{"compound": "monoclinic Sc6Te2S", "space_group": "C2/m", "method": "r2SCAN", "resistivity at 300 K [μΩ cm]": 86.0}
{"compound": "Ca2Pt2Cd", "space_group": "Immm", "method": "r2SCAN", "resistivity at 300 K [μΩ cm]": 11.0}
{"compound": "cubic BaAl2", "space_group": "Fd-3m", "method": "r2SCAN", "resistivity at 300 K [μΩ cm]": 32.0}
{"compound": "rhombohedral ordered Zr0.75Ti0.25N", "space_group": "R-3m", "method": "r2SCAN", "resistivity at 300 K [μΩ cm]": 21.0}
{"compound": "Zr5Sb3As", "space_group": "P63/mcm", "method": "r2SCAN", "resistivity at 300 K [μΩ cm]": 76.0}
{"compound": "monoclinic La5Ru2", "space_group": "C2/c", "method": "r2SCAN", "resistivity at 300 K [μΩ cm]": 280.0}
{"compound": "orthorhombic Pd2PtAg", "space_group": "Cmmm", "method": "r2SCAN", "resistivity at 300 K [μΩ cm]": 8.6}
{"compound": "CaBe2Ge2", "space_group": "P4/nmm", "method": "r2SCAN", "resistivity at 300 K [μΩ cm]": 12.0}